Simulation summary

BaGa2O4 [P21, monoclinic], using the SrGa2O4 cell parameters by HSE06 → theoretical smallest direct gap 5.174 eV
SbBPAs [Pmm2] by PBEsol → volume 20.7 Å³/atom
CaO12Pb2Sn2Sr3 [P1, triclinic] by r²SCAN → formation energy -2.20 eV/atom
AsBi2S [R-3m, rhombohedral] by PBEsol → elastic constant C44 32.21 GPa